First-principles data

Task: estimate the DFT-HSE06 result for F on O's site next to F on O's site in HfZrO4 (Pc) (polar orthorhombic phase, Hf and Zr in alternate (001) planes, charge -1, spin 1/2, on the O site with 1 Hf and 2 Zr at a mean 2.11 Å and the O site with 1 Hf and 2 Zr at a mean 2.11 Å, about C1 symmetry, nucleus: F with 1 Hf at 2.19 Å, 2 Zr at 2.20 to 2.34 Å and 1 O at 2.49 Å, part of the defect, 2.2 Å from the atom with the most spin) (remark: this charge is never the stable one; in a test radical the isotropic part was over 25% off the all-electron value).
Answer: isotropic ¹⁹F hyperfine coupling constant 49.5 MHz and axial component b of the fluorine-19 hyperfine interaction (A∥ = a$_{iso}$ + 2b) 31.9 MHz

Q: What does r2SCAN + one-dimensional multiphonon theory with HSE06 coupling give for Co on Sn's site in rutile SnO2 (P42/mnm) (net spin 2 μB at charge +1 and 1 μB at charge 0) (remark: the spin is unsure; one charge would lose its carrier to a band; other routes probably dominate; such values missed their lab check badly, and real capture can be far faster)?
A: The hole capture cross section by direct multiphonon emission at 300 K for the defect in charge state 0 is 4.5e-21 cm².